formula, symmetry, functional, states at the Fermi level [per eV per atom]
ZrNbNiP, P21/m, DFT-r2SCAN, 0.78
SrPdN, P42/mmc, DFT-r2SCAN, 0.40
WNi2Ir2, C2/m, DFT-r2SCAN, 1.10
NiPd, R-3m, DFT-r2SCAN, 0.49
tetragonal Mg5IrAg4, #123, DFT-r2SCAN, 0.29
hexagonal YScRh, #189, DFT-r2SCAN, 1.28
orthorhombic TbNiC2, #38, DFT-r2SCAN, 0.28
Ta5Co, C2/m, DFT-r2SCAN, 0.68
orthorhombic VWB2, #26, DFT-r2SCAN, 0.44
orthorhombic ZrNiAl3, #62, DFT-r2SCAN, 0.41
triclinic Co5Ni2Rh2, #2, DFT-r2SCAN, 0.88
monoclinic Sc4Ir2In5, #10, DFT-r2SCAN, 0.54
tetragonal Ba3LaZn4, #123, DFT-r2SCAN, 0.63
tetragonal MgAg3Au4, #139, DFT-r2SCAN, 0.27
orthorhombic LaGaAl, #62, DFT-r2SCAN, 0.54
rhombohedral CoPd12Cu6, #148, DFT-r2SCAN, 0.78
cubic SrAg4Au, #216, DFT-r2SCAN, 0.38
Zr2AuGa3, Fmmm, DFT-r2SCAN, 0.35
orthorhombic TiFe14Ga, #65, DFT-r2SCAN, 0.55
trigonal Mg6Ir2Pd, #164, DFT-r2SCAN, 0.22
tetragonal YCo4B4, #86, DFT-r2SCAN, 0.29
tetragonal Sr2Rh6As5, #139, DFT-r2SCAN, 0.44
tetragonal FeRu4Zn2Ge, #123, DFT-r2SCAN, 0.90
Y2CoIr4Si3, P-4m2, DFT-r2SCAN, 0.47
Y5Au4Al, P4/mmm, DFT-r2SCAN, 0.53
monoclinic La3NiRh, #12, DFT-r2SCAN, 0.86
tetragonal Y2ScGa, #123, DFT-r2SCAN, 0.56
hexagonal MnFe6Ge6, #191, DFT-r2SCAN, 0.40
trigonal SrMgZn2Ga2, #164, DFT-r2SCAN, 0.31
monoclinic Pr3RuI3, #11, r2SCAN+rVV10, 0.099
monoclinic Ca2YScTe4, #10, r2SCAN+rVV10, 0.49
tetragonal Ca3Ga2, #127, DFT-r2SCAN, 0.65